DFT results

formula & symmetry & theory & result \\
\hline
Ca2CrTaO6 & P21/c & r²SCAN+U & Cr 3d PDOS per atom integrated over occupied states 4.1; Cr 3d-band center vs. VBM (occupied states) -2.27 eV; Ta 5d PDOS per atom integrated over occupied states 2.4; Ta 5d-band center vs. VBM (occupied states) -4.62 eV; O 2p PDOS per atom integrated over occupied states 5.1; O 2p-band center vs. VBM (occupied states) -3.14 eV \\
yttrium ruthenium silicide (Y$_2$Ru$_3$Si) & #194 & r2SCAN & ΔE$_f$ -0.52 eV atom⁻¹ \\
rhodium uranium oxide (Rh$_2$UO$_6$) & #136 & r2SCAN & electron density-of-states effective mass 25 m₀; effective DOS N$_c$ (T = 300 K) 3.1e+21 cm^-3; energy separation between the two lowest conduction bands 0.00 eV; hole effective mass 1.9 m₀; hole density-of-states effective mass 4.5 m₀; effective density of states in the valence band at 300 K 2.4e+20 cm^-3 \\
La-In compound La$_9$In$_4$ & #87 & r2SCAN & cell volume per atom 34.0 Å³/atom \\
calcium zirconium platinum arsenide (CaZrPt$_2$As$_2$) & #194 & HSE06 & calculated E$_g$ (with SOC) 0.00 eV \\
La5Al2Ge2 & Cmce & r2SCAN & orbital-resolved DOS at E$_F$ for La 5d (eV⁻¹ per La atom) 0.44; orbital-resolved DOS at E$_F$ for La 4f (eV⁻¹ per La atom) 0.062; orbital-resolved DOS at E$_F$ for Al 3p (eV⁻¹ per Al atom) 0.57; orbital-resolved DOS at E$_F$ for Ge 4s (eV⁻¹ per Ge atom) 0.005; orbital-resolved DOS at E$_F$ for Ge 4p (eV⁻¹ per Ge atom) 0.31 \\
Ba-Ag-Au compound BaAgAu$_3$ & #63 & r2SCAN & CIE 1976 lightness 78; redness (a*) 1; colour coordinate b* 3; C* 3 \\
GdBiO$_2$Br$_2$ & #99 & r²SCAN+rVV10 & largest sphere-integrated spin magnetisation 6.86 μ_B \\
C8H4F3N & P21/c & r²SCAN+rVV10 & E_above_hull 314 meV per atom; cohesive energy per atom 5.29 eV atom⁻¹; density 1.67 g/cm^3 \\
yttrium indium oxide (Y$_3$In$_5$O$_{12}$) & #230 & r²SCAN shifted to the HSE06 gap & n$_∞$ 1.97; electronic contribution to the dielectric constant 3.89; refractive index at 589 nm 2.02; V-number 27; direct-transition absorption onset at α = 1 × 10⁴ cm⁻¹ 3.84 eV; calculated blueshift of the absorption onset from the bandgap 0.38 eV \\
Rb3Mo2Cl9 & P63/mmc & r²SCAN+U+rVV10 & slope of E$_g$ versus pressure -58.7 meV/GPa; calculated bandgap volume deformation potential α$_V$ 1.04 eV; calculated logarithmic volume derivative of the minimum direct bandgap 1.05 eV; volume dependence of the magnetic moment, ∂ln m/∂ln V 0.11; modulus of hydrostatic compression 17.8 GPa \\
V-Ni-Zn compound VNiZn & #59 & r2SCAN & volume dependence of the magnetic moment, ∂ln m/∂ln V 8.69; modulus of hydrostatic compression 157 GPa \\